Simulation summary

Q: What does HSE06 give for CuInAl2Ga2O8 (Imm2, no. 44) (remark: doubtful: it includes the strain energy of another functional's geometry)?
A: The formation energy referenced to the F-43m phases of CuInAl4O8 and CuInGa4O8 is 4.856 meV atom⁻¹.